DFT results

Formula	Case	Method	Remark	Thermochemical threshold energy at 0 K [eV]
dissociative electron ionisation of an isolated C2F3Cl molecule into C2F3⁺, atomic chlorine and 2 outgoing electrons	parent molecule: chlorotrifluoroethylene	PBE0-D3(BJ)//ωB97X-D3(BJ)	a ground state's spin is unsure	13.97
electron-induced ion-pair dissociation of gaseous MnH(CO)3 into CO⁺ and MnH(CO)2⁻	-	PBE0-D3(BJ)//ωB97X-D3(BJ)	not checked against measurements; a ground state's spin is unsure	13.61
dissociative electron attachment to gas-phase Co(SiH3)(CO)2 producing Co(CO)2⁻ and SiH3	-	CCSD(T)//ωB97X-D3(BJ)	not checked against measurements; a ground state's spin is unsure	1.08
gas-phase dissociative ionization e⁻ + SiMe3(CH2tBu) → SiMe2(CH2tBu) + CH3⁺ + 2 e⁻	-	ωB97M-V//ωB97X-D3(BJ)	not checked against measurements	13.71